Calculations on an O atom (bonded to 2 In and 1 Ga; 2.64 Å from the defect) at an O vacancy (charge 0; the missing O was bonded to 2 In, 1 Ga and 1 Zn; nearest metals Ga at 1.6 Å, In at 1.9 Å, Zn at 2.0 Å, In at 2.3 Å and In at 3.6 Å) in amorphous InGaZnO4 (cooled at 270 K/ps) with HSE06 on r²SCAN geometries (remark: such values missed their lab check; a learned potential made the glass) yield a ¹⁷O C_Q of 6.61 MHz.